First-principles data

At the PET-MAD-S 1.6 (machine-learned potential) level, Mg4CdZnO6 in P2/m shows a compression modulus of 158 GPa.
According to HSE06, MgSc2Se in R-3m, rhombohedral has a compression modulus of 58 GPa.
According to PBEsol, V4SnTe8 in F-43m, cubic has a compression modulus of 55 GPa.
At the PET-OMat-S (machine-learned potential) level, InAlPSb in P3m1, trigonal shows a compression modulus of 52 GPa.
According to MACE-MPA-0 (machine-learned potential), YNbO4 in Cmmm, orthorhombic has a compression modulus of 161 GPa.
At the PET-OMat-S (machine-learned potential) level, Ga2Al2AsSb3 in P3m1 shows a compression modulus of 48 GPa.
At the PET-OMat-S (machine-learned potential) level, La4NiIr3 in Pm, monoclinic shows a compression modulus of 44 GPa.
At the HSE06 level, Ti2VC3 in Immm, orthorhombic shows a compression modulus of 299 GPa.
According to MACE-MPA-0 (machine-learned potential), In4NSbPAs in Cm has a compression modulus of 62 GPa.
At the SevenNet-l3i5 (machine-learned potential) level, Ba2ZnO2Cl2 in C2/m shows a compression modulus of 34 GPa.
According to PBEsol, Li2CdGeSe2S2 in P1, triclinic has a compression modulus of 37 GPa.
At the PBEsol level, VFe2Ga in Fm-3m shows a compression modulus of 248 GPa.
At the MACE-MPA-0 (machine-learned potential) level, Ta2WMoN4 in Pmm2 shows a compression modulus of 430 GPa.
According to PBEsol, Ge3C in P-4m2, tetragonal has a compression modulus of 102 GPa.
According to GAM, YGaAl2N4 in Pmm2 has a compression modulus of 145 GPa.
According to PBEsol, Ba4Zr3PbO12 in Im-3m, cubic has a compression modulus of 153 GPa.
At the rVV10 level, TaNb3S8 in C2/m, monoclinic shows a compression modulus of 47 GPa.
According to PET-OMat-S (machine-learned potential), TiV2TaC4 in R3m, rhombohedral has a compression modulus of 275 GPa.
At the MACE-MPA-0 (machine-learned potential) level, Sn5GeSi3C3 in Cm, monoclinic shows a compression modulus of 90 GPa.
At the PBEsol level, BaMgCd in P-6m2 shows a compression modulus of 21 GPa.
According to PBEsol, SrPb4S5 in Immm, orthorhombic has a compression modulus of 59 GPa.
At the PBEsol level, Y2Sc2SeS3 in Pm shows a compression modulus of 98 GPa.
According to PBEsol, NaZr2SbTe2 in R-3m, rhombohedral has a compression modulus of 50 GPa.
At the PBEsol level, TiNbRu3Al in Amm2, orthorhombic shows a compression modulus of 240 GPa.
According to PBEsol, Ca3W2O9 in R-3m has a compression modulus of 125 GPa.
At the vdW-DF2 level, Ni6SnSb in P-6m2, hexagonal shows a compression modulus of 119 GPa.
At the LDA level, Cr2Pt in Fd-3m shows a compression modulus of 304 GPa.
At the PET-MAD-S 1.6+D3(BJ) (machine-learned potential) level, MgHg5S3Se3 in P3m1, trigonal shows a compression modulus of 53 GPa.
According to PET-MAD-S 1.6 (machine-learned potential), Y3AgAl5 in P-62m, hexagonal has a compression modulus of 72 GPa.
According to r2SCAN, ZrCoZn in Imma, orthorhombic has a compression modulus of 152 GPa.
According to PET-OMAD-S (machine-learned potential), BaRu2BGe2 in P4/mmm, tetragonal has a compression modulus of 80 GPa.
According to PET-OMAD-S (machine-learned potential), LaScP in I4/mmm has a compression modulus of 74 GPa.